[DFT-PBE] ZrTaC2 (P2/m): mean Zr-site bond distance (CN = 6) = 2.322 Å
[DFT-r2SCAN] ZrWO5 (Pm): mean Zr-site bond distance (CN = 6) = 2.142 Å